Simulation summary

formula & space group & functional & result \\
\hline
ZnSnSi2O7 & C2 & mBJ & hole mass (harmonic mean over directions) 1.998 m_e \\
YEr3V4O16 & C222 & PBE+U & lattice constant a 6.328 Å; lattice constant b 10.13 Å; lattice constant c 10.13 Å \\